Simulation summary

Formula & Symmetry & Method & Lowest zone-centre optic phonon wavenumber calculated with PBEsol (negative when imaginary) [cm-1] & PBEsol wavenumber of the highest mode at q = 0 with no LO-TO correction [cm-1] & min ωph(q) over cell-doubling q (PBEsol, < 0 if imaginary) [cm-1] & PBEsol minimum phonon frequency ω_min (negative if imaginary, otherwise set to 0) [cm-1] & Highest phonon frequency calculated with PBEsol [cm-1] & Centroid of the PBEsol phonon density of states [cm-1] \\
\hline
Cs2AlF5 & P4/mmm & PBEsol, harmonic & 53 & 608 & 13 & 0 & 658 & 245 \\